Computed values

HSE06+D3 predicts that tetragonal HgZnGe<sub>2</sub>As<sub>4</sub> in I-4, tetragonal (temperature: 300) has a lattice thermal conductivity (LTC) along the highest-LTC direction, HSE06-BTE, 300 K of 6.32 W/mK, a Tr(κ<sub>L</sub>)/3 of the isotope-pure crystal at 300 K from the phonon Boltzmann equation with HSE06 of 6.08 W/mK, a HSE06-BTE ratio of four-phonon to total scattering for heat-conducting modes at T = 300 K of 14.7 %, a HSE06 BTE mean free path Λ<sub>50</sub> at 50% thermal conductivity accumulation at 300 K of 136.8 nm, a lattice thermal conductivity along the a axis at 300 K from the Boltzmann transport equation with HSE06 of 6.32 W/mK and a BTE-calculated LTC along the b axis at 300 K using HSE06 of 6.32 W/mK.

strained cells' stresses (r2SCAN+rVV10) gives HgZnTe2 in I-42d a longitudinal (P-wave) modulus fed into AMSET of 73 GPa.

r2SCAN gives the (331) facet of cubic BaPt<sub>2</sub> in Fd-3m, cubic a specific surface energy of 0.95 J m⁻².

r2SCAN predicts that L21 ScNi<sub>2</sub>Ga has a magnetic moment per atom of 0.00 μB per atom.

r2SCAN with the gap of HSE06, with independent particles gives monoclinic Sr<sub>2</sub>GdBiO<sub>6</sub> in P2<sub>1</sub>/c, monoclinic a 248 nm k value of the film of 0.76 and a n<sub>film</sub>(248 nm) of 1.92.

r2SCAN predicts that hexagonal Ti<sub>6</sub>Sn<sub>2</sub>As in P-62m, hexagonal has a volume of 17.9 Å3/atom.

r2SCAN+rVV10 gives tetragonal KAu<sub>3</sub>Ga<sub>4</sub> in P4/mmm, tetragonal a bulk modulus of 67 GPa.

r2SCAN predicts that Al6WO12 in R-3 has a modulus of rigidity (G) of 124 GPa and a Young's modulus of 317 GPa.

G₀W₀@r2SCAN gives monoclinic Ag<sub>2</sub>HgSiTeS<sub>3</sub> in Cm, monoclinic a N<sub>v</sub>*K* (electrons, G_0W_0) of 1, a G0W0 electron effective mass along the lightest direction of 0.18 m_0, a largest principal electron effective mass (G₀W₀) of 0.25 m_0, an assured n-type complexity factor calculated with G0W0 of 1 and an assured DOS mass m<sub>d</sub>* for electrons from G₀W₀ of 0.20 m_0.

Boltzmann equation in PET-MAD, on a structure that the potential relaxed and DFT didn't gives Y2O2(O2) in C2/m (temperature: 300) a wave-like tunneling fraction of κ<sub>L</sub> at 300 K from the Boltzmann transport equation with a machine learning potential of 1.00 %, a MLIP-BTE ratio of four-phonon to total scattering for heat-conducting modes at T = 300 K of 4.0 %, a κ-weighted median phonon MFP (MLIP, BTE, 300 K) of 35.9 nm, a phonon thermal conductivity along a at 300 K from the BTE with MLIP force constants of 18.58 W/mK, a MLIP-BTE κ<sub>l</sub> ∥ b at 300 K of 18.05 W/mK and a c-axis κ<sub>lat</sub> at 300 K from Boltzmann transport with a machine-learned force field of 14.45 W/mK.

HSE06 predicts that B20 osmium monosilicide has a min[E<sub>CB2</sub>(k) − E<sub>CB1</sub>(k)] for k near the CBM (HSE06, up to 5 eV) of 0.15 eV.

phonons alone in r2SCAN, at 300 K gives cubic NdMg<sub>3</sub> in Fm-3m, cubic an electronic mean free path ℓ at T = 300 K calculated with r²SCAN of 8.9 nm.